Calculated properties

Compound	Space group	Case	Theory	Result
Cu₃Ga₃Se₂Te₄	Cc	-	DFT-r2SCAN	lattice constant a 20.36 Å; lattice constant b 8.340 Å; lattice constant c 7.184 Å; β of the conventional cell 90.30 °
LiTlSe₂	I4̄2d	-	DFT-r2SCAN	lattice constant a 6.019 Å; lattice constant c 12.06 Å
A15 Ti3Ir	Pm-3n	Nb substituting for Ti, 1 in 24	DFT-r2SCAN	lattice constant a 5.003 Å; mean distance from the doped site to its 14 nearest neighbours 2.929 Å; change in volume per atom 0.438 %
TaRu₃Al₂	P4/mmm	-	DFT-r2SCAN	lattice constant a 3.069 Å; lattice constant c 9.024 Å; density 10.51 g/cm³; mean distance to the nearest neighbour 2.625 Å; shortest distance between two atoms 2.588 Å
Sc6Ag5Bi	Immm	-	DFT-r2SCAN	lattice constant a 4.888 Å; lattice constant b 6.897 Å; lattice constant c 14.78 Å
VPO₄F	C2/c	vanadium-site Fe (Fe(V)), site fraction 1/4	DFT-PBEsol	lattice constant a 7.209 Å; lattice constant b 7.180 Å; lattice constant c 7.211 Å; mean distance from the doped site to its 6 nearest neighbours 1.968 Å; change in volume per atom 0.547 %
IrPtGe₄	I4₁/amd	-	DFT-r2SCAN	lattice constant a 5.952 Å; lattice constant c 11.91 Å; density 10.67 g/cm³; mean distance to the nearest neighbour 2.566 Å; shortest distance between two atoms 2.560 Å
CaTlTeI	-	Se substituting for I in a sheet, 1 in 9	DFT-r2SCAN	lattice constant a 4.535 Å; height between the outermost atoms 5.485 Å; mean distance from the doped site to its 3 nearest neighbours 2.860 Å; change in area per atom 0.279 %